Calculated properties

Ba2CaPbNb4O12 (I4/mmm) by revTPSS (remark: doubtful: it includes the strain energy of another functional's geometry) → ΔE_mix vs. P4/mmm BaCaNb2O6 and P4/mmm BaPbNb2O6 0.521 meV per atom